DFT results

PBEsol gives LiCd₂InSe₂S₂ (Fmm2, #42) a wavenumber of the lowest-lying optical phonon at the Brillouin zone centre (negative if imaginary) of 56.27 cm^-1.

vdW-DF2 gives BaCdOPo (P6₃mc, #186) a wavenumber of the lowest-lying optical phonon at the Brillouin zone centre (negative if imaginary) of 28.75 cm^-1.

PBEsol predicts that Al₃P₂As (P4̄m2, #115) (under an applied pressure of 1 GPa) has a wavenumber of the lowest-lying optical phonon at the Brillouin zone centre (negative if imaginary) of 74.12 cm^-1, a mean κ_lat (T = 300 K) of 35.05 W/mK, a phonon thermal conductivity perpendicular to the c-axis at room temperature of 41.03 W/mK, a phonon thermal conductivity along the c-axis at room temperature of 23.08 W/mK and a κl,avg (300 K, no isotope scattering) of 35.05 W/mK.

PBEsol predicts that SbTlF₆ (R3̄, #148) (remark: doubtful) has a wavenumber of the lowest-lying optical phonon at the Brillouin zone centre (negative if imaginary) of 26.52 cm^-1.

PET-OMat-S (machine-learned potential) predicts that ordered Mg₀.₂₅Hg₀.₂₅Zn₀.₅Se (R3m, #160) has a wavenumber of the lowest-lying optical phonon at the Brillouin zone centre (negative if imaginary) of 26.52 cm^-1, a mean κ_lat (T = 300 K) of 1.871 W/mK, a phonon thermal conductivity perpendicular to the c-axis at room temperature of 2.533 W/mK, a phonon thermal conductivity along the c-axis at room temperature of 0.547 W/mK and a κl,avg (300 K, no isotope scattering) of 1.921 W/mK.

HSE06 gives intermetallic MgY₂Ag (P4/mmm, #123) a wavenumber of the lowest-lying optical phonon at the Brillouin zone centre (negative if imaginary) of 88.80 cm^-1.

PBEsol gives Ti₂Nb₂C₃N (Cmmm, #65) a wavenumber of the lowest-lying optical phonon at the Brillouin zone centre (negative if imaginary) of 162.9 cm^-1.

HSE06 gives ordered Ge₀.₂Si₀.₈ (I4̄m2, #119) (under an applied pressure of 1 GPa) a wavenumber of the lowest-lying optical phonon at the Brillouin zone centre (negative if imaginary) of 88.92 cm^-1.

HSE06 gives Rb₃K₃OSe₂ (Fmm2, #42) a wavenumber of the lowest-lying optical phonon at the Brillouin zone centre (negative if imaginary) of -37.64 cm^-1.

HSE06 gives LiAgHgSiSe₃Te (P1, #1) a wavenumber of the lowest-lying optical phonon at the Brillouin zone centre (negative if imaginary) of 26.69 cm^-1.

PET-MAD-S 1.6 (machine-learned potential) gives intermetallic Pt₂CuAl₄ (P4/mmm, #123) a wavenumber of the lowest-lying optical phonon at the Brillouin zone centre (negative if imaginary) of 88.66 cm^-1.

optB88-vdW gives WC-type RuB a wavenumber of the lowest-lying optical phonon at the Brillouin zone centre (negative if imaginary) of 514.1 cm^-1.

r2SCAN predicts that SrPbP (strontium lead phosphide) (P4/nmm, #129) (under an applied pressure of 3 GPa) has a wavenumber of the lowest-lying optical phonon at the Brillouin zone centre (negative if imaginary) of 40.59 cm^-1.

PET-OMat-S (machine-learned potential) gives Ag₂BiAsO₆ (C2, #5) (uniaxially strained by +2.4% along [100]) a wavenumber of the lowest-lying optical phonon at the Brillouin zone centre (negative if imaginary) of 44.31 cm^-1.

SevenNet-0 (machine-learned potential) predicts that MnGaSi (I4/mmm) (-1% biaxial strain in the (001) plane) (remark: doubtful: it relaxed to a cell whose proportions differ from the given one's by over 8%) has a wavenumber of the lowest-lying optical phonon at the Brillouin zone centre (negative if imaginary) of 58.51 cm^-1.

PET-OMat-S (machine-learned potential) gives intermetallic Ni₇Al (I4/mmm, #139) (-0.75% (100) biaxial strain) a wavenumber of the lowest-lying optical phonon at the Brillouin zone centre (negative if imaginary) of 150.3 cm^-1.